Computed values

Calculations on the Sr-Mg-Ag compound Sr₄Mg₃Ag₂ in C2/m, monoclinic with DFT (r2SCAN) yield an average Bader volume of Sr of 28.3 Å^3, an average Bader volume of Mg of 30.6 Å^3 and an average Bader volume of Ag of 48.8 Å^3.
With DFT (r2SCAN), we obtain for Sc6GeP2Se3 in C2/m a C46 of -7.2 GPa.
Calculations on C₁₂H₈O₃ in P1̄, triclinic with hybrid DFT (HSE06) yield a computed band-gap energy of 3.5 eV.
With DFT (r2SCAN), we obtain for the Rh-Pt-Zn compound RhPtZn₂ in Fm3̄m, cubic a N_4d(EF) of Rh in states/(eV·Rh atom) of 0.61, a N_5d(EF) of Pt in states/(eV·Pt atom) of 0.26 and a N_3d(EF) of Zn in states/(eV·Zn atom) of 0.010.
Calculations on the Ta-Nb-Mo compound Ta₃Nb₂Mo in P2₁/m, monoclinic with DFT (r2SCAN) yield a DOS at the Fermi level (SOC included) of 1.00 per eV per atom.
Calculations on Ca3MgAg2 in P4/mmm with DFT (r2SCAN) yield an average Bader volume of Ca of 16.2 Å^3, an average Bader volume of Mg of 40.6 Å^3 and an average Bader volume of Ag of 36.8 Å^3.
With r2SCAN+rVV10, we obtain for SrGe₂As₂ in P4₂mc, tetragonal a number of 4s electrons per germanium atom in filled states of 1.3, a DOS-weighted average of E − E_VBM over occupied Ge 4s states of -9.64 eV, a number of 4p electrons per germanium atom in filled states of 2.6, a number of 4s electrons per arsenic atom in filled states of 1.7, a DOS-weighted average of E − E_VBM over occupied As 4s states of -10.90 eV and a number of 4p electrons per arsenic atom in filled states of 4.0.
With DFT (r2SCAN), we obtain for the Ag-Sn compound Ag₂Sn in C2/m, monoclinic an E_f of 0.1 eV per atom.
With r2SCAN+U, we obtain for the rubidium zinc plutonium fluoride Rb₂Zn₃PuF₁₂ in C2/m, monoclinic a number of 4p electrons per rubidium atom in filled states of 6.0, a DOS-weighted average of E − E_VBM over occupied Rb 4p states of -8.29 eV, a number of 3d electrons per zinc atom in filled states of 9.9, a DOS-weighted average of E − E_VBM over occupied Zn 3d states of -3.28 eV, a number of 6d electrons per plutonium atom in filled states of 1.1 and a DOS-weighted average of E − E_VBM over occupied Pu 6d states of -4.08 eV.
With r2SCAN+rVV10, we obtain for ordered VSe₁.₅S₀.₅ in P6̄m2, hexagonal an average Bader volume of V of 9.6 Å^3, an average Bader volume of Se of 25.4 Å^3 and an average Bader volume of S of 23.6 Å^3.
Calculations on Zr6Mn2Au in Immm with DFT (r2SCAN) yield a N_4d(EF) of Zr in states/(eV·Zr atom) of 0.96, a N_3d(EF) of Mn in states/(eV·Mn atom) of 0.41 and a N_5d(EF) of Au in states/(eV·Au atom) of 0.12.
Calculations on the Sc-Zr-In compound ScZr₉In₂ in P4/mmm, tetragonal with DFT (r2SCAN) yield a N_3d(EF) of Sc in states/(eV·Sc atom) of 0.88, a N_4d(EF) of Zr in states/(eV·Zr atom) of 1.04, a N_5s(EF) of In in states/(eV·In atom) of 0.040 and a N_5p(EF) of In in states/(eV·In atom) of 0.34.